Q: What does ωB97M(2)//PBE0-D3(BJ) give for the gas-phase reaction Sc(iPr)3 → ScH(iPr)2 + propene (remark: not checked against measurements)?
A: The enthalpy of reaction at 298 K is 100.5 kJ mol⁻¹.

Task: estimate the HSE06 result for C on Y's site in YAl3N4 (Cm) (an ordered alloy, with the pure elements as reservoirs) (remark: a hybrid suits this metal reservoir poorly; not checked against measurements).
Answer: E_form (EF at midgap) 3.70 eV, equilibrium charge state for a mid-gap Fermi level 1 e, energy of formation for net charge +1 with the electron chemical potential at the VBM 1.83 eV and energy of formation for net charge -1 with the electron chemical potential at the VBM 7.74 eV

Q: What does PBE0-D3(BJ)//ωB97X-D3(BJ) give for the gas-phase dissociative electron attachment e⁻ + BMe(NH2) → B(NH2) + CH3⁻ (remark: not checked against measurements)?
A: The thermochemical threshold at 0 K is 3.27 eV.

Task: estimate the HSE06 result for monoclinic (P21/c) Hf0.5Zr0.5O2 with Sc on 3.12% of the cation sites and Ta on 3.12% of the cation sites (stress-free, one quasi-random Hf15Zr15ScTaO64 cell) (remark: not checked against measurements).
Answer: min(apc, bpc, cpc) 5.132 Å, intermediate pseudocubic lattice constant 5.178 Å and pseudocubic long-axis length 5.307 Å

Task: estimate the PBE0-D3(BJ) result for the gas-phase reaction TaCl4(SMe) → TaCl4 + SMe.
Answer: Ta-L bond length in the reactant (L = leaving ligand, bound through S) 2.342 Å, total bond order to the leaving ligand (Wiberg-Mayer analysis) 1.17, inverse compliance constant of the breaking bond 223 N/m, net Bader charge on the leaving group in the reactant -0.34 e and bond snapping energy (electronic, unrelaxed fragments) 343 kJ mol⁻¹

Q: What does r²SCAN give for MoP (P-6m2) (WC-type structure, in tension along [2-1-10], other stresses relaxed)?
A: The strain energy at 15% tensile strain is 206.6 meV per atom, the strain energy at 17.5% tensile strain is 258.0 meV per atom, the strain energy at 20% tensile strain is 307.8 meV per atom, the strain energy at 22.5% tensile strain is 356.4 meV per atom and the strain energy at 25% tensile strain is 401.8 meV per atom.

Q: What does one-shot HSE06 on r2SCAN+rVV10 orbitals and geometries give for a freestanding ZrO2 membrane with (010) faces and 6 cation layers, derived from the monoclinic P21/c polymorph (+3% in-plane biaxial strain, unpassivated) (remark: this method missed its lab check; the k-mesh can miss a band edge)?
A: The mean bulk-based ionization potential (IP) of the top and bottom surfaces is 8.84 eV.

Q: What does ωB97X-D3(BJ) give for the reactant complex of the gas-phase protolysis SnCl4 + CH3OH → Sn(CH3O)Cl3 + HCl (singlet)?
A: The H-Cl bond distance (bond that forms during the reaction) is 2.69 Å and the Mayer bond order for the hydrogen–chlorine bond established in the course of the reaction is 0.00.

Q: What does rev-vdW-DF2 give for Ir(100) with subsurface interstitial C (areal carbon concentration 1.7 nm⁻², lowest-energy configuration with the atom 2.15–4.3 Å below the surface) (remark: the real surface reconstructs, unlike this one)?
A: The signed vertical distance of C above the clean slab's top atoms is -3.69 Å, the closest carbon–iridium contact distance is 2.04 Å and the net Bader charge of C is -0.57 e.

Q: What does binary-encounter-Bethe (BEB) theory on Hartree-Fock orbitals with an ωB97M-V threshold give for gaseous Mo(CO)4(PH3) (name: tetracarbonyl(phosphine)molybdenum) (remark: not checked against measurements; Hartree-Fock's electronic state may differ from DFT's)?
A: The maximum total electron-impact ionization cross section is 20.8 Å² and the electron energy at the ionization cross section maximum is 80 eV.

Task: estimate the ωB97X-D3(BJ) result for gaseous Pt(SiH3)(CH3)(CO)2.
Answer: molecular dipole moment 2.57 D

Task: estimate the ωB97X-D3(BJ) result for the transition state for the gas-phase silylation reaction TiBr4 + SiH2Cl2 → Ti(SiHCl2)Br3 + HBr (singlet pathway).
Answer: modulus of the imaginary frequency ω‡ 462 cm-1, d(Ti–H) of the additional bond between the reactants 2.11 Å, Mayer bond order of the additional Ti–H bond between the two reactants 0.14, d(Br–Si) of the additional bond between the reactants 2.97 Å, Mayer bond order of the additional Br–Si bond between the two reactants 0.14 and sum of Hirshfeld charges on the atoms of the first reactant 0.01 e

Q: What does RPBE give for Si_db (back-bonded to two Si and one O) in the vicinity of the interface of HfO2/SiO2 on a Si(001) substrate (model no. 2) (0.5 Å into the Si from interface 4, the lower (001) face of Si against SiO2, total charge 0, reaction: Si• + H2 → Si-H + H) (remark: one path at one site in one model; the released atom ends up bonded, not free; the same calculation in HSE06 missed its lab check)?
A: The activation energy of the forward reaction is 0.96 eV, the reverse energy barrier is 0.91 eV and the energy difference between final and initial states, E_f − Ei is 0.05 eV.

Task: estimate the LC-ωPBE-D3(BJ)/SMD//B3LYP-D4 result for Si-O acid hydrolysis of Si(OH)3-OH by H3O⁺(aq) (microsolvated by 3 extra waters, 1 mol/L etchant, associative route) (remark: this method missed its lab check; the change with temperature is unreliable; probably too high, as the hydronium must stay beside the bond).
Answer: per-bond log10 TST rate (rate in s⁻¹) for 1 M etchant at T = 80 °C 1.0 and per-bond log10 TST rate (rate in s⁻¹) for 1 M etchant at T = 160 °C 1.5

Task: estimate the DLPNO-CCSD(T)/CBS//B3LYP-D4 plus ωB97M-V/SMD solvation result for the reaction of aqueous OH⁻ with Si(SiH3)3-F (a cluster model of Si after halogen etching) that breaks the Si-F bond (no further explicit waters, etchant at 1 mol/L, associative path) (remark: this method missed its lab check; no saddle was found, so a constrained structure stands in for it; with so few waters the separated reactants lie too high, so the etchant seems too reactive).
Answer: Gibbs free energy change at 25 °C from the separated reactants to transition state 1 (Si-O bond-forming step) 22.7 kJ mol⁻¹

Q: What does LDA give for HfO2:La,Y (P21/c monoclinic), La on 6.25% and Y on 6.25% of cation sites, compensating vacancies on 3.12% of O sites (stress-free, Hf28La2Y2O62 SQS supercell, one configuration)?
A: The one third of the trace of the static dielectric tensor at fixed strain is 18.4, the ε_min^S (static, smallest principal value) is 15.8, the intermediate principal component of the static permittivity tensor (clamped) is 19.3 and the highest principal component of the static clamped-strain permittivity is 20.3.

Q: What does PBEsol give for Y-substituted polar orthorhombic HfO2 with Y on 6.25% of cation sites, having compensating vacancies on 1.56% and uncompensated vacancies on 3.12% of its O sites (stress-free, single Hf30Y2O61 special quasirandom structure, collective polarization reversal through the nonpolar tetragonal intermediate) (remark: not checked against measurements; an electronic state is unsure)?
A: The energy barrier for polarization reversal is 68.7 meV per formula unit, the ΔE(reversed − initial), same dopant site occupancy is 24.8 meV per formula unit and the spontaneous polarisation along c, taken as half the switched charge is 50.5 μC cm⁻².

Task: estimate the r2SCAN+rVV10 result for B and La co-doped wurtzite AlN (8.33% and 8.33% of cation sites, respectively) (σ = 0, monodomain, single SQS configuration, Al40B4La4N48).
Answer: clamped-ion e33 -0.49 C/m2, internal-strain part of the piezoelectric stress constant e33 2.17 C/m2 and frozen-ion elastic constant C33 448 GPa

Task: estimate the r²SCAN result for an Al_In center in zincblende indium monoarsenide (F-43m) (charge state q = 0) (remark: the host's gap nearly or wholly closes in this functional).
Answer: isotropic on-site force constant of Al 8.5 eV/Å²

Task: estimate the r2SCAN+rVV10 on rescaled PBEsol geometries result for the [1-11] step on the (110) surface of molybdenum (Im-3m) (no reconstruction, monolayer-high) (remark: this method missed its lab check).
Answer: isolated-ledge energy per unit length extrapolated from vicinal surfaces with 6.4–14.0 Å wide terraces 178.0 meV/Å

Task: estimate the HSE06 result for P on In's site near the interface of HfO2 on In-terminated InP(001) (3.6 Å into the InP from interface 1, the upper cation-terminated (001) face of InP against HfO2, at a site bonded to 4 P, Fermi level at the VBM of InP, against black P and tetragonal In) (remark: one site in one model; a hybrid's energy for a metal is a doubtful reference; not checked against measurements).
Answer: formation energy, charge state 0 2.55 eV

Q: What does scalar-relativistic r2SCAN give for a two-atom system of uncharged Y and Pd in free space (lowest-energy electronic solution found, interaction potential in units of the bare nucleus–nucleus Coulomb energy) (remark: not checked against measurements)?
A: The ratio of the interatomic potential to the unscreened nuclear Coulomb repulsion at 1.3 Å is 0.00219, the ratio of the interatomic potential to the unscreened nuclear Coulomb repulsion at 1.4 Å is 0.00141, the ratio of the interatomic potential to the unscreened nuclear Coulomb repulsion at 1.5 Å is 0.000853, the ratio of the interatomic potential to the unscreened nuclear Coulomb repulsion at 1.6 Å is 0.000466, the ratio of the interatomic potential to the unscreened nuclear Coulomb repulsion at 1.8 Å is 1.2e-05 and the ratio of the interatomic potential to the unscreened nuclear Coulomb repulsion at 2 Å is -0.000200.

Task: estimate the PBEsol ΔSCF on HSE06 geometries result for an In atom (bonded to 6 O at 2.07 to 2.46 Å; 6.8 Å into the amorphous In3GaZn2O8 from the interface) in a stack of amorphous Al2O3 on amorphous In3GaZn2O8 (remark: atoms' shifts narrowly missed their lab check; one small model of the interface).
Answer: In 3d core-electron binding energy shift (ΔCEBE), with the a-In3GaZn2O8 interior average set to zero -0.02 eV, initial-state (IS) term of the In 3d core-level shift (CLS) with the mean line inside the amorphous In3GaZn2O8 taken as zero -0.03 eV and final-state term of ΔEB(In 3d) relative to the mean line inside the a-In3GaZn2O8 0.01 eV

Q: What does rev-vdW-DF2//r2SCAN+rVV10 give for N2H4 adsorbate on the (101) surface of α-cristobalite SiO2 bearing 2.4 Me3SiO– and 2.4 OH groups per nm² (molecular adsorption, coverage 0.61 nm⁻²) (remark: not checked against measurements; one of several forms of this termination)?
A: The adsorption energy (negative if bound) is -0.83 eV.